PBEsol predicts that a sheet of ZrTi3Te4P2 (+1.5% biaxial strain in its plane) has a DOS within ~0.2 eV of E$_F$ of 0.411 states/eV per atom, an E$_{strained}$ − E$_{unstrained}$ of 4.244 meV atom⁻¹ and a mean in-plane 2D stress (positive = tensile) of 2.152 N/m.
rigid-ion Morse (force field) gives TiGeSi$_2$O$_8$ (Immm) (biaxial ε$_∥$ = -1%, (100) plane) an E$_{strained}$ − E$_{unstrained}$ of 2.657 meV atom⁻¹ and a ⟨σ$_∥$⟩ (tension positive) of -4.817 GPa.
PBEsol predicts that Mg$_2$Cd$_2$Se$_3$Te (P3m1) has a frequency of the lowest Γ-point optical mode (negative values denote imaginary frequencies) of 25.52 cm-1.
MACE-MPA-0 (machine-learned potential) predicts that HfVO$_4$ (Pmn2$_1$) has a K$_0$ of 193 GPa.
PBE+D3(BJ) gives ordered Ga$_{0.5}$Al$_{0.5}$N (P2/m) (remark: doubtful: it includes the strain energy of another functional's geometry) a heat of formation of -0.71 eV/atom.
r2SCAN gives RhNiAuZn (F-43m) a DOS within ~0.2 eV of E$_F$ of 0.818 states/eV per atom, an avg. Fermi velocity v$_F$ of 2.254 10⁵ m/s, a degree of spin polarisation around E$_F$ of -75.27 % and a largest single-site spin moment (m$_{max}$) of 0.766 Bohr magnetons.
revPBE gives NbP (I41md) (-3% biaxial strain in the (001) plane) a frequency of the lowest Γ-point optical mode (negative values denote imaginary frequencies) of 179.9 cm-1.
PBE predicts that ordered Sn$_{0.5}$Si$_{0.5}$O$_2$ (Cmmm) has an isotropic shear modulus μ (Hill approximation) of 122.3 GPa and an E$_{VRH}$ of 309.9 GPa.
PBEsol gives In4NPAs2 (I-4) an atomic volume of 23.6 Å^3/atom.
MACE-MPA-0+D3(BJ) (machine-learned potential) gives Ga5BN6 (R3) a K$_0$ of 176 GPa.
r2SCAN gives ZrW3TiC5 (R3m) a DOS within ~0.2 eV of E$_F$ of 0.416 states/eV per atom.
rev-vdW-DF2 predicts that W2Mo2S7Se (Pm) (remark: doubtful: it includes the strain energy of another functional's geometry) has a heat of formation of -0.95 eV/atom.
WC predicts that MoNi (P4/mmm) (biaxial ε$_∥$ = -0.8%, (001) plane) has a calculated band gap of 0.00 eV.
PBE0 predicts that γ-copper(I) iodide (biaxial ε$_∥$ = -0.75%, (111) plane) has a calculated lowest direct bandgap of 2.917 eV. Experimentally, unstrained CuI (zincblende, F-43m) has a band gap of 3.1 eV.
r2SCAN predicts that CdBe$_3$S$_2$Te$_2$ (Cmm2) has a heat of formation of -0.64 eV/atom.
PBEsol gives Ga$_5$AlAs$_5$Sb (P3m1) a K$_0$ of 65 GPa.
PBEsol gives Ru2WVO8 (Cmmm) (on the lattice of Hf2WVO8) (remark: doubtful) a DOS within ~0.4 eV of E$_F$ of 0.649 states/eV per atom, a degree of spin polarisation around E$_F$ of -41.89 % and a largest single-site spin moment (m$_{max}$) of 1.097 Bohr magnetons.
TPSS gives Sn3Si7 (R3m) (remark: doubtful: it includes the strain energy of another functional's geometry) a heat of formation of 0.17 eV/atom.
PBE predicts that ordered GaP$_{0.875}$Sb$_{0.125}$ (Cm) (uniaxial [010] strain of +1.5%) has an atomic volume of 22.1 Å^3/atom.
SCAN predicts that HfSn$_3$S$_8$ (Cmmm) (P = 1.5 GPa) has a DOS within ~0.4 eV of E$_F$ of 0.344 states/eV per atom.
vdW-DF gives BN (P-6m2) (+4.5% biaxial strain in the (0001) plane, other dimensions held) a frequency of the lowest Γ-point optical mode (negative values denote imaginary frequencies) of 74.76 cm-1.
PBE gives Ti$_3$SiO$_8$ (P2/m) (biaxial ε$_∥$ = -2.4%, (001) plane) a calculated lowest direct bandgap of 1.669 eV.
LDA gives Ba$_2$YInSe$_5$ (Cmc2$_1$) a CBM effective mass of 0.19 m_e.
MACE-MPA-0 (machine-learned potential) predicts that AuAg$_3$In$_2$ (P-6m2) has an atomic volume of 19.8 Å^3/atom.
optB86b-vdW predicts that Ba$_2$SiGeF$_{12}$ (C2/m) has a CBM effective mass of 0.95 m_e.
PET-MAD-S 1.6 (machine-learned potential) gives GaAl2PAs2 (I-4m2) an atomic volume of 22.1 Å^3/atom.
PBEsol predicts that GaAl$_5$Sb$_3$As$_3$ (Pm) (uniaxial [001] strain of +0.5%) has an E$_{strained}$ − E$_{unstrained}$ of 0.202 meV atom⁻¹ and a longitudinal stress in uniaxial tension (+) or compression (−) of 0.522 GPa.
PBE+D3(BJ) predicts that chromium trioxide (CrO$_3$) (Ama2) (uniaxial [001] strain of +1.5%) has a frequency of the lowest Γ-point optical mode (negative values denote imaginary frequencies) of 68.95 cm-1, a ⟨ε$_∞$⟩ of 4.149 and a long-wavelength refractive index n$_∞$ averaged over polarisation directions of 2.037. When CrO3 (Ama2) is measured, the refractive index is 1.722 (film, at 248 nm).
LDA predicts that Pt$_2$PdNiSi$_4$ (Pm) (P = 20 GPa) has a DOS within ~0.2 eV of E$_F$ of 0.260 states/eV per atom.
PET-OMAD-S (machine-learned potential) predicts that TiVMoC$_2$ (R3m) has an isotropic shear modulus μ (Hill approximation) of 102.6 GPa, an E$_{VRH}$ of 267.8 GPa, a C$_{11}$ of 424.6 GPa, a C$_{12}$ of 113.8 GPa, a C$_{13}$ of 147.2 GPa and a C$_{33}$ of 392.3 GPa.
PBEsol predicts that ordered Cd$_{0.5}$Zn$_{0.5}$S (R3m) (remark: without LO-TO splitting) has a maximum zone-center phonon frequency (no LO-TO splitting) of 324 cm-1.
MACE-MPA-0+D3(BJ) (machine-learned potential) predicts that KNaSeO$_4$ (P-3m1) has a frequency of the lowest Γ-point optical mode (negative values denote imaginary frequencies) of -26.60 cm-1.